Computed values

Calculations on the gas-phase dissociation TiCpCl2 → TiCpCl + Cl with PBE0-D3(BJ)//ωB97X-D3(BJ) (remark: not checked against measurements) yield a bond dissociation energy at 0 K of 4.41 eV.

Calculations on the gas-phase dissociation Ti(MeCp)F3 → Ti(MeCp)F2 + F with ωB97M-V//ωB97X-D3(BJ) (remark: not checked against measurements) yield a bond dissociation energy at 0 K of 5.21 eV.

Calculations on the gas-phase dissociation InCl(OEt) → InCl + OEt with PBE0-D3(BJ)//ωB97X-D3(BJ) (remark: not checked against measurements; a structure keeps a stray imaginary mode) yield a bond dissociation energy at 0 K of 0.96 eV.

Calculations on the gas-phase dissociation CF3CH2I → CF3 + CH2I (parent molecule: 1,1,1-trifluoro-2-iodoethane) with PBE0-D3(BJ)//ωB97X-D3(BJ) (remark: not checked against measurements) yield a bond dissociation energy at 0 K of 3.92 eV.